When Si-H cleavage, SiH(GeH3)2-H cluster for SiGe, OH⁻ with N(CH3)4⁺, aqueous (associative alternative to the most favorable pathway found, 1 M etchant as a preformed complex, 3 added explicit waters) is calculated with r2SCAN-D4/SMD//B3LYP-D4 (remark: this method missed its lab check), the ΔG‡(25 °C, largest rise from reactants or any earlier minimum) is 67.5 kJ mol⁻¹.
When C on O's site next to Si on Hf's site in HfZrO4 in Pc (polar orthorhombic phase, Hf and Zr in alternate (001) planes, charge -1, spin 1/2, on the O site with 2 Hf and 2 Zr at a mean 2.19 Å, about C1 symmetry, nucleus: O with 2 Zr at 2.12 to 2.26 Å and 2 Hf at 2.15 to 2.29 Å, 2.79 Å from the atom with the most spin) is calculated with HSE06 (remark: this charge is never the stable one), the Fermi contact hyperfine coupling a_iso of ¹⁷O is -9.29 MHz, the anisotropic ¹⁷O hyperfine coupling constant b (A∥ = a + 2b) is -3.89 MHz, the ¹⁷O quadrupolar coupling constant CQ is -1.04 MHz, the asymmetry parameter η is 0.89, the Voronoi spin population of the atom is 0.029 electrons and the Ns↑ − Ns↓ in the atom's PAW sphere is 0.001 electrons.
When the complex formed by hydrogen at an interstitial site and a vanadium atom occupying a silicon lattice site in 4H-SiC (4H polytype, charge -1, spin 1/2, on the hexagonal site of Si, about Cs symmetry, nucleus: H with 1 V at 1.66 Å and 2 Si at 1.86 to 1.91 Å, part of the defect, 1.66 Å from the atom with the most spin) is calculated with r2SCAN on HSE06 geometries, the A_iso(¹H) is -23.2 MHz, the electron–nuclear dipolar coupling A_dip of ¹H (A∥ = A_iso + 2A_dip) is 15.9 MHz and the Voronoi spin population of the atom is 0.025 electrons.
When Al_Ge in a puckered GeS single layer without substrate is calculated with HSE06 (remark: such sites, shapes and spins missed their lab check), the total magnetic moment (spin only) in charge state -1 is 0.0 Bohr magnetons, the nearest-neighbour Al–S distance in charge state -1 is 2.21 Å and the QB(Al) at q = -1 is 2.31 e.
We ran HSE06 on V_O + 2 F near the a-La2O3/a-HfO2 interface (0.5 Å deep in a-HfO2, measured from interface 1) (remark: one site in one model; shallow levels aren't counted; includes a wider rearrangement of the stack; its depth differs with its charge) and found that its stable charge state at the a-La2O3 VBM is 4 e and its stable charge state with the Fermi level at the conduction band minimum of a-La2O3 is 0.00 e.
We ran HSE06-D3(BJ) on r2SCAN+rVV10 geometries on single-layer GaSe stacked on polar single-layer In2Te3 with the α-In2Se3 structure (2×2 on √3×√3R30° cells, polar layer strained, change on switching the dipole from away from GaSe to toward it) (remark: not checked against measurements) and found that its energy change ΔE is 0.78 meV/Å^2 and its electrostatic potential step change, top minus bottom vacuum is 1.995 V.
When the Na_{Ca}-Na_{Ca} associate in fluorite CaF2 (ground-state configuration in each charge state) is calculated with HSE06 (remark: the supercell may bias an open shell's anisotropy; not checked against measurements), the lower bound over defect orientations of the formation energy change per unit tensile biaxial strain in the (001) plane, charge -1, Fermi level at VBM is -93 meV/%, the maximum dE_f/dε over defect orientations for biaxial tensile strain in the (001) plane, q = -1, EF at the VBM is -18 meV/%, the strain derivative of the defect formation energy for uniaxial stress along [110] (tensile strain positive), charge state -1, EF at the VBM, minimum over defect orientations is -26 meV/% and the max ∂E_form/∂ε for [110] uniaxial stress, tension positive, maximum taken over orientations, charge state q = -1, εF = VBM is -5 meV/%.
We ran optB88-vdW on rev-vdW-DF2 geometries on an ordered monolayer of the carboxylic acid C13H26O2 (R-COOH → RCOO* + ½ H2, R = dodecyl) on clean RuAl(110) surface (surface density 3.19 molecules per nm², 2 in each cell) (remark: not checked against measurements; r2SCAN+rVV10's magnetism here may be an artefact) and found that its energy of reaction per attached molecule starting from the unfunctionalised substrate and the gas (negative if downhill) is -2.67 eV.
When near-interface V_O, SiO2 on Si-strained Si0.75Ge0.25(110) (distance to interface 2 = 2.6 Å, in a-SiO2, Si coordination number 2) is calculated with r2SCAN (remark: one site in one model; one charge is only metastable; the carrier is trapped on other atoms nearby; its rebonding leaves an atom further out short of a bond; the same calculation in HSE06 missed its lab check), the +2/+1 trap level above the Si0.75Ge0.25 valence band edge is -0.17 eV and the +1/0 trap level above the Si0.75Ge0.25 valence band edge is -1.39 eV.
We ran B3LYP-D4/C-PCM on the second transition state in the aqueous oxidation of the Ge-Si bond of Ge(SiH3)2(OH)-SiH3 (a cluster model of SiGe) by H2O2 with NH3 (3 further explicit waters, etchant at 1 mol/L, its parts already together, multistep oxidation; at this point: Ge-O forms, Ge-Si breaks and O-O breaks) and found that its germanium–silicon separation along the bond to the leaving group is 2.683 Å, its magnitude of the imaginary vibrational frequency is 177 cm⁻¹, its d(Ge–O) of the forming bond is 2.738 Å and its ∠(incoming group···central atom–leaving group) is 37 degrees.
When silver diffusion by exchange with a vacancy in cubic HfC in No. 225 (C sublattice, paired with V_C, rich limits at the elemental references or the onset of spontaneous vacancy formation, other compounds not considered) is calculated with optB86b-vdW on r2SCAN geometries (remark: the same calculation in r2SCAN missed its lab check; diffusion in real samples may be far faster), the diffusion activation energy at the equilibrium vacancy concentration under Hf-rich conditions is 3.63 eV and the diffusion activation energy at the equilibrium vacancy concentration under C-rich conditions is 5.04 eV.
When Lu on Hf's site next to Sc on Hf's site in monoclinic HfO2 in P21/c (charge -1, spin 1/2, about C1 symmetry, nucleus: O with 2 Hf at 2.03 to 2.12 Å and 1 Sc at 2.06 Å, 2.73 Å from the atom with the most spin) is calculated with HSE06 (remark: this charge is never the stable one), the principal component of A(¹⁷O) with the smallest absolute value is -0.78 MHz, the intermediate-magnitude principal value of the ¹⁷O hyperfine tensor is -1.17 MHz, the ¹⁷O principal hyperfine coupling constant (largest in magnitude) is -30.1 MHz and the core-polarisation term of the isotropic ¹⁷O HFCC is 8.11 MHz.
When the gas-phase addition Mo((CH3)3CN)2Cl2 + H2O → Mo((CH3)3CNH)((CH3)3CN)(OH)Cl2 is calculated with ωB97X-D3(BJ), the Hirshfeld charge of the molybdenum atom in the product is 0.77 e.
We ran r2SCAN on HSE06 geometries on the Y_{Zr}-Nb_{Zr} associate in monoclinic ZrO2 (charge +1, spin 1/2, about C1 symmetry, nucleus: Y with 7 O at 2.18 to 2.36 Å, part of the defect, 2.36 Å from the atom with the most spin) (remark: the isotropic part lacks core polarization) and found that its ⁸⁹Y isotropic hyperfine coupling constant is 3.35 MHz and its anisotropic ⁸⁹Y hyperfine parameter b (A∥ = a + 2b) is 0.13 MHz.
We ran DD-PBE0 on HSE06 geometries on the Sn_{In}-C_{O} associate in bixbyite In2O3 in No. 206 (charge 0, spin 1/2, on the In site with 6 O at a mean 2.18 Å, about C1 symmetry, nucleus: In with 5 O at 2.14 to 2.43 Å and 1 C at 2.18 Å, 2.18 Å from the atom with the most spin) and found that its NQCC of ¹¹⁵In is -264 MHz and its Voronoi spin population of the atom is -0.001 electrons.
We ran RPBE on rescaled r2SCAN geometries on a freestanding (101) thin film (t = 0.75 nm) of tetragonal CuAl2 in No. 140 (12 atomic layers thick, terminated on each side by Al 0.34 Å above the next Cu plane before relaxation, ordered top-side Cl adsorption at 4.3×10¹⁴ atoms/cm², [010] transport at 300 K) (remark: not checked against measurements) and found that its ballistic electrical conductance per unit transverse length is 6.31 G₀/nm, its G_ballistic/A is 0.640 ×10¹⁵ S/m², its ballistic G/A as a fraction of the bulk value is 0.678, its electrical conductivity normalized to the bulk value for the same constant relaxation time is 0.361 and its ballistic conductance relative to the clean film along the same crystal direction is 0.964.
We ran DD-PBE0 on HSE06 geometries on the Si_{Al}-N_{O} associate in theta-Al2O3 (charge +1, spin 1/2, on the Al site with 4 O at a mean 1.77 Å and the O site with 3 Al at a mean 1.79 Å, about C1 symmetry, nucleus: Al with 5 O at 1.87 to 2.00 Å and 1 N at 1.97 Å, 1.97 Å from the atom with the most spin) and found that its ²⁷Al quadrupolar coupling constant is 3.84 MHz and its Voronoi spin population of the atom is -0.004 electrons.
When an O atom (bonded to 3 In and 1 Zn; 3.55 Å from the defect) at an O vacancy (charge 0; the missing O was bonded to 3 In and 1 Zn; nearest metals In at 1.7 Å, Zn at 1.8 Å, In at 2.1 Å, In at 2.6 Å and Zn at 3.5 Å) in amorphous 2:1:2 indium-gallium-zinc oxide is calculated with LAK on r2SCAN geometries (remark: such values missed their lab check; a learned potential made the glass), the C_Q (e²qQ/h) of ¹⁷O is -1.75 MHz.
When the reaction Ir(acac)(CO)* → Ir(CO)* + acac* on Ir(100) (acac: acetylacetonate) is calculated with harmonic transition-state theory on RPBE//rev-vdW-DF2 (remark: the saddle is mainly another motion than the bond's breaking), the log₁₀ of the forward rate constant kf (s⁻¹) at 200 °C is 7.4, the log₁₀ of the forward rate constant kf (s⁻¹) at 300 °C is 8.5, the log₁₀ of the forward rate constant kf (s⁻¹) at 400 °C is 9.3 and the log10 of the backward rate constant in site⁻¹ s⁻¹ at 300 °C and unit coverages is 6.7.
When decomposition of adsorbed HfH(NH2)Cl to adsorbed HfHCl and adsorbed NH2 on Hf/N-terminated HfN(100) is calculated with RPBE//rev-vdW-DF2, the reaction barrier measured from the adsorbed reactant is 1.17 eV.
We ran r2SCAN with semicore states on an In atom (bonded to 5 O at 2.03 to 2.53 Å) in amorphous 4:1:1 indium-gallium-zinc oxide (melt-quench model no. 7, without defects) (remark: such values missed their lab check, which had only other elements; a learned potential made the glass) and found that its ¹¹⁵In nuclear quadrupole coupling constant (C_Q) is 264 MHz.
We ran r2SCAN+rVV10 on the band of the O-H stretch of weakly hydrogen-bonded OH bonded to Si (the lower in wavenumber of 2 such; 3 modes per cell) at the reacting site before the step O-H* + Hf(OMe)4 → O-Hf(OMe)3* + MeOH on (101) surface of α-cristobalite SiO2 with 4.9 Q³ silanols/nm² (cell area 1.6 nm²) (remark: such values missed their lab check in r2SCAN+rVV10) and found that its intensity-weighted harmonic frequency ΣI_iω_i/ΣI_i is 3696 cm⁻¹ and its harmonic wavenumber with deuterium substituted for hydrogen is 2692 cm⁻¹.
When a Ga atom (bonded to 5 O; 2.74 Å from the defect) at interstitial H (charge +1; as a hydroxyl; nearest metals Ga at 2.5 Å, In at 2.6 Å, Ga at 2.6 Å, Ga at 2.7 Å and In at 2.8 Å) in amorphous In-Ga oxide (In:Ga = 1:5) is calculated with r2SCAN (remark: such values missed their lab check; a learned potential made the glass), the gallium-71 quadrupolar coupling C_Q is 9.3 MHz and the electric field gradient asymmetry parameter is 0.23.
When the etch step (*N)2(*NH)SiF + HCl(g) → (*N)(*NH)SiClF + *NH (HCl breaking the Si-N back bond (to *N)) on (0001) face of beta-Si3N4 bearing 6.0 fluorine atoms and 6.0 NH groups per square nanometer (1.50 nm² surface cell) is calculated with HSE06-D3(BJ)//r2SCAN+rVV10 (remark: one edge is a state of the slab's back; the saddle covers only a later part of the step), the calculated Eg of the thin slab at the TS, surface states included is 5.01 eV.
We ran PBEsol ΔSCF on r2SCAN geometries on the N_{O}-Al_{Y} associate in cubic Y2O3 in No. 206 (charge -1, on the Y site with 6 O at 2.25 to 2.33 Å, atom: Y with 5 O at 2.16 to 2.44 Å and 1 N at 2.38 Å, 2.4 Å from the defect) (remark: such values missed their lab check, which had only other elements) and found that its Y 3d XPS chemical shift vs. the equivalent site in the defect-free crystal is -0.71 eV and its Y 3d core-level shift with respect to the site-averaged pristine bulk value is -0.73 eV.
When the reaction Rh(MeCp)(chd)(g) + 53/2 N2O(g) → Rh(s) + 12 CO2(g) + 5 H2(g) + 53/2 N2(g) + 5/2 H2O(g) (chd: 1,3-cyclohexadiene) is calculated with CCSD(T) with measured sublimation enthalpies, the reaction enthalpy at 298 K is -80.78 eV.
When the H_{i}-H_{i} associate in quartz-type GeO2 (charge +1, spin 1/2, about C1 symmetry, nucleus: Ge with 4 O at 1.74 to 2.19 Å, with the most spin) is calculated with r2SCAN on HSE06 geometries (remark: this charge is never the stable one; the isotropic part lacks core polarization), the a_iso(⁷³Ge) is -868 MHz and the uniaxial part (A∥ − A_iso)/2 of the Ge-73 hyperfine tensor is -13.9 MHz.
When F on Te's site in free-standing monolayer GaTe is calculated with HSE06 (remark: such sites, shapes and spins missed their lab check), the total magnetic moment (spin only) in charge state -1 is 0.0 Bohr magnetons, the nearest-neighbour F–Ga distance in charge state -1 is 1.92 Å and the QB(F) at q = -1 is -0.82 e.
We ran PBEsol on HSE06 geometries on an N vacancy (charge +3; 3.3 Å into the GaN from the interface at the N face (000-1) of GaN; nearest its centre are Ga at 2.4 Å, Ga at 2.4 Å and Ga at 2.4 Å) in a stack of Si3N4 on the polar faces of GaN (remark: atoms' shifts narrowly missed their lab check; one small model of the interface) and found that its N 1s initial-state CLS induced by the defect, mean over 2 atoms at a distance of 3.3 Å from the defect centre, 3rd highest in value among 3 atom classes at that distance is 1.15 eV, its defect-induced initial-state N 1s binding-energy shift for one atom 3.3 Å from the defect center (2nd highest value among 3 site types at that distance) is 1.19 eV, its initial-state N 1s binding-energy shift caused by the defect (mean over 2 atoms 3.3 Å from the defect's centre, the highest in value of 3 sorts there) is 1.29 eV, its initial-state shift in the 2p binding energy of one gallium atom caused by the defect centered 3.3 Å away is 1.16 eV and its initial-state shift in the 1s binding energy of one nitrogen atom caused by the defect centered 3.5 Å away is 1.18 eV.
When hydrolytic Si–N scission by the acid H3O⁺(aq) in a Si(NH2)2(OH)-NHSiH3 cluster representing silicon nitride (explicit solvation by 4 further H2O, 1 mol dm⁻³ etchant, associative mechanism as an alternative to the lowest route found) is calculated with r2SCAN-D4/SMD//B3LYP-D4 (remark: this method missed its lab check; ωB97M-V's Si-N barriers are far below those from measured etch rates), the ΔG‡(25 °C, largest rise from reactants or any earlier minimum) is 56.0 kJ mol⁻¹.
We ran B3LYP-D4/C-PCM on the first transition state in the aqueous oxidation of the Si-Ge bond of SiH(GeH3)(OH)-GeH3 (a cluster model of SiGe) by H2O2 with NH3 (3 further explicit waters, etchant at 1 mol/L, its parts already together, multistep oxidation; at this point: Si-O forms and H transfer) and found that its silicon–germanium separation along the bond to the leaving group is 2.394 Å, its magnitude of the imaginary vibrational frequency is 760 cm⁻¹, its d(Si–O) of the forming bond is 2.624 Å and its ∠(incoming group···central atom–leaving group) is 79 degrees.
When the reaction Mo(CH3C(O)CC(CH3)O)(acac)* → Mo(acac)* + CH3C(O)CC(CH3)O* on Mo(110) precovered with 11.4 O per nm² (1.75 nm² cell, acac: acetylacetonate) is calculated with rev-vdW-DF2 (remark: this method missed its lab check on clean surfaces' barriers; the layer has a lower arrangement that the search missed; the layer rearranges into a higher form than its reference, and a lower one may exist; the barrier may be too low, as DFT didn't follow the whole path), the ETS − E(separately adsorbed products) is 2.88 eV.